## normal spinel MgAl₂O₄, boron at an interstitial site (Bᵢ)
DD-RSH-CAM results
nearest-neighbour B–O distance, charge state +3: 1.35 Å
nearest-neighbour B–O distance, charge state +1: 1.20 Å
nearest-neighbour B–O distance, charge state 0: 1.29 Å
nearest-neighbour B–O distance, charge state -1: 1.37 Å
nearest-neighbour B–O distance, charge state -2: 1.46 Å
nearest-neighbour B–O distance, charge state -3: 1.57 Å

## Hf1 O4 Zr1 (P1̄), boron substituting for oxygen (B_O), ordered alloy, Wyckoff position 2i with 1 Hf, 2 Zr and 1 O neighbors at an average distance of 2.20 Å
DD-RSH-CAM results
nearest-neighbour B–O distance, charge state -1: 1.53 Å
boron displacement from the lattice site in the -1 charge state: 1.23 Å
nearest-neighbour B–Zr distance, charge state -3: 2.15 Å
boron displacement from the lattice site in the -3 charge state: 0.92 Å

## quartz-type GeO₂, boron substituting for germanium (B_Ge)
DFT-HSE06 results
nearest-neighbour B–O distance, charge state +1: 1.34 Å
boron displacement from the lattice site in the +1 charge state: 0.47 Å
nearest-neighbour B–O distance, charge state 0: 1.36 Å
boron displacement from the lattice site in the 0 charge state: 0.66 Å
nearest-neighbour B–O distance, charge state -1: 1.47 Å
boron displacement from the lattice site in the -1 charge state: 0.06 Å

## cubic Dy₂O₃, B incorporated on the Dy sublattice, 8a site, CN = 6 (O), d_avg = 2.28 Å
DFT-r2SCAN results
remark: this charge state isn't settled
nearest-neighbour B–O distance, charge state 0: 1.40 Å
boron displacement from the lattice site in the 0 charge state: 1.21 Å
nearest-neighbour B–O distance, charge state -1: 1.38 Å
boron displacement from the lattice site in the -1 charge state: 1.23 Å

## ferroelectric LiTaO₃, boron substituting for tantalum (B_Ta)
DFT-r2SCAN results
remark: this charge state isn't settled
nearest-neighbour B–O distance, charge state +4: 1.38 Å
boron displacement from the lattice site in the +4 charge state: 1.41 Å
nearest-neighbour B–O distance, charge state +3: 1.38 Å
boron displacement from the lattice site in the +3 charge state: 1.40 Å
nearest-neighbour B–O distance, charge state -2: 1.40 Å
boron displacement from the lattice site in the -2 charge state: 1.05 Å

## c-In₂O₃, boron substituting for oxygen (B_O)
DFT-HSE06 results
nearest-neighbour B–O distance, charge state +5: 1.46 Å
boron displacement from the lattice site in the +5 charge state: 2.56 Å
nearest-neighbour B–O distance, charge state +4: 1.46 Å
boron displacement from the lattice site in the +4 charge state: 2.60 Å
nearest-neighbour B–O distance, charge state +3: 1.47 Å
boron displacement from the lattice site in the +3 charge state: 2.65 Å

## rhombohedral YOF, boron substituting for yttrium (B_Y)
DFT-HSE06 results
remark: this charge state isn't settled
nearest-neighbour B–O distance, charge state 0: 1.51 Å
boron displacement from the lattice site in the 0 charge state: 1.00 Å
nearest-neighbour B–O distance, charge state -1: 1.38 Å
boron displacement from the lattice site in the -1 charge state: 1.21 Å

## HfO2 (Pca21), B on Hf's site
DFT-HSE06 results
nearest-neighbour B–O distance, charge state +3: 1.40 Å
boron displacement from the lattice site in the +3 charge state: 1.13 Å
nearest-neighbour B–O distance, charge state +2: 1.42 Å
boron displacement from the lattice site in the +2 charge state: 1.12 Å
nearest-neighbour B–O distance, charge state +1: 1.47 Å
boron displacement from the lattice site in the +1 charge state: 0.98 Å

## wurtzite ZnO (P63mc), interstitial B
DFT-r2SCAN results
nearest-neighbour B–O distance, charge state +3: 1.39 Å

## zircon-type HfSiO₄, boron substituting for oxygen (B_O)
DD-RSH-CAM results
nearest-neighbour B–O distance, charge state +5: 1.45 Å
boron displacement from the lattice site in the +5 charge state: 1.85 Å
nearest-neighbour B–O distance, charge state +3: 1.46 Å
boron displacement from the lattice site in the +3 charge state: 1.83 Å
nearest-neighbour B–O distance, charge state +2: 1.49 Å
boron displacement from the lattice site in the +2 charge state: 1.47 Å

## β-Ga₂O₃, boron substituting for oxygen (B_O), Wyckoff position 4i, 3-fold coordinated by Ga, average bond length 1.91 Å
DD-RSH-CAM results
remark: this charge state isn't settled
nearest-neighbour B–O distance, charge state 0: 1.47 Å
boron displacement from the lattice site in the 0 charge state: 0.79 Å
nearest-neighbour B–Ga distance, charge state -2: 1.97 Å
boron displacement from the lattice site in the -2 charge state: 0.41 Å
nearest-neighbour B–Ga distance, charge state -3: 2.01 Å
boron displacement from the lattice site in the -3 charge state: 0.69 Å

## ZrO2 (Pca21), B on O's site, on the 4a site with 4 Zr + 3 O neighbours at a mean 2.35 Å
DD-RSH-CAM results
remark: this charge state isn't settled
nearest-neighbour B–O distance, charge state +3: 1.45 Å
boron displacement from the lattice site in the +3 charge state: 1.52 Å
nearest-neighbour B–O distance, charge state +1: 1.48 Å
boron displacement from the lattice site in the +1 charge state: 1.11 Å
nearest-neighbour B–Zr distance, charge state -3: 2.13 Å
boron displacement from the lattice site in the -3 charge state: 0.13 Å